DFT results

mBEEF predicts that Al2Se3S2 in Cm has a mean electron mass of 0.34 electron masses.
DFT-PBEsol predicts that Mg3Al2S5Se in R3 has a mean electron mass of 0.29 electron masses.
MS1 predicts that n = 2 Ruddlesden–Popper Ba3Hf2S7 has a mean electron mass of 0.27 electron masses.
DFT-PBEsol gives chalcopyrite CuAlTe2 (-0.8% uniaxial deformation along [100]) a mean electron mass of 0.10 electron masses.
HSE06+D3 predicts that C2H7N3O2 in P-1 (under biaxial strain of +2.4% in the (010) plane) has a mean electron mass of 3.20 electron masses.
r2SCAN+D3(BJ) predicts that PdO2F2 in P-1 (under biaxial strain of +2.4% in the (100) plane) has a mean electron mass of 2.02 electron masses.
DFT-PBEsol predicts that CsICl6 in R-3 ((0001)-plane biaxial strain: -4.5%, cell clamped out of plane) has a mean electron mass of 1.09 electron masses.
DFT-PBEsol predicts that Pb2AlBiO6 in Fm-3m has a mean electron mass of 0.22 electron masses.
DFT-r2SCAN gives RbKH2S2O6 in P1 (+1.5% uniaxial deformation along [001]) a mean electron mass of 1.50 electron masses.
GLLB-SC gives Sn2BiScSe2S3 in Cm (under biaxial strain of +3.6% in the (001) plane) a mean electron mass of 0.26 electron masses.
DFT (LDA) predicts that CIn4Cl6O in R3m has a mean electron mass of 0.98 electron masses.
optB88-vdW gives MgSc2Te4 in R-3m (remark: doubtful) a mean electron mass of 4.16 electron masses.
DFT-PBEsol gives BeCu2ZrS4 in I-42m a mean electron mass of 1.04 electron masses.
DFT-HSE06 predicts that Ti2P2O9 in P2_1/c (+1.6% axial strain along [010] at fixed cross-section) (remark: doubtful) has a mean electron mass of 5.85 electron masses.
DFT-PBEsol gives LaAlTiO5 in C2/c (+3% biaxial strain in the (001) plane, other dimensions held) (remark: doubtful) a mean electron mass of 6.15 electron masses.
r2SCAN+D3(BJ) predicts that Sn3SiS4Se4 in P2/m has a mean electron mass of 0.38 electron masses.
BLYP predicts that Ca2MgS3 in P-3m1 has a mean electron mass of 0.51 electron masses.
DFT-r2SCAN predicts that orthorhombic LaTaO4 (-1.5% uniaxial deformation along [100]) (remark: doubtful) has a mean electron mass of 1.24 electron masses.
DFT (LDA) predicts that HfSiC2 in P63mc has a mean electron mass of 0.30 electron masses.
DFT (LDA) predicts that BaCdO2 in P4/nmm has a mean electron mass of 0.24 electron masses.
DFT-HSE06 predicts that Ga2SiGeO6 in P31m (at 6 gigapascals) has a mean electron mass of 0.35 electron masses.
BEEF-vdW gives Na2ZnBr4 in Cmmm a mean electron mass of 0.42 electron masses.
HSEsol gives RbN3 in R-3m a mean electron mass of 0.92 electron masses.
DFT-r2SCAN gives NaAsF4 in Pmn2_1 a mean electron mass of 1.16 electron masses.